DFT results

A-lanthanum sesquioxide, (Sr_La + Si_La) complex, charge +1, spin 1/2, about C1 symmetry, nucleus: La with 7 O at 2.34 to 2.77 Å, 2.77 Å from the atom with the most spin; HSE06 hybrid DFT (remark: a lower, rearranged state exists; the isotropic part lacks core polarization); lanthanum-139 principal hyperfine constant closest to zero: -11.6 MHz; middle eigenvalue of the ¹³⁹La hyperfine interaction tensor (ordered by absolute value): -12.8 MHz; eigenvalue of the ¹³⁹La hyperfine interaction tensor with the largest absolute value: -15.0 MHz